amorphous In-Ga-Zn-O (In:Ga:Zn = 1:1:2), O atom (bonded to 1 In, 1 Ga and 1 Zn; 3.75 Å from the defect) at interstitial H (charge -1; as H on metal; nearest metals Ga at 1.7 Å, Zn at 1.8 Å, Zn at 2.3 Å, Ga at 2.4 Å and Ga at 3.5 Å) by LAK on r²SCAN geometries (remark: such values missed their lab check; a learned potential made the glass; usually not the lowest form at this charge) → C_Q(¹⁷O) 4.24 MHz